Calculated properties

[LAK] Si2AsNO [P21] (remark: doubtful: the cell and its end members may not have kept one structure): energy of mixing from Si2N2O and Si2As2O in the Cmc21 structure = 184.3 meV/atom